Calculated properties

acac* + H2O* → Hacac* + OH* on Mo(111), Hacac: acetylacetone (enol), acac: acetylacetonate
functional: harmonic transition-state theory on optB88-vdW//rev-vdW-DF2
remark: the same calculation in rev-vdW-DF2 missed its lab check on barriers
log10 of the forward rate constant in s⁻¹ (200 °C, per site at unit coverages): 11.8
log10 of the forward rate constant in s⁻¹ (300 °C, per site at unit coverages): 11.8
log10 of the forward rate constant in s⁻¹ (400 °C, per site at unit coverages): 11.8
log10 of the backward rate constant in s⁻¹ (300 °C, per site at unit coverages): 12.6

CH3C(O)2CHC(CH2)O* + O* → CH3C(O)2CHC(CH)O* + OH* step on the (10-11) surface of Ru
functional: harmonic transition-state theory on optB88-vdW//rev-vdW-DF2
remark: the same calculation in rev-vdW-DF2 missed its lab check on barriers; close to its periodic image, so may depend on the cell's size
log10 of the forward rate constant in s⁻¹ (200 °C, per site at unit coverages): -3.7
log10 of the forward rate constant in s⁻¹ (300 °C, per site at unit coverages): -0.8
log10 of the forward rate constant in s⁻¹ (400 °C, per site at unit coverages): 1.2
log10 of the backward rate constant in s⁻¹ (300 °C, per site at unit coverages): 5.3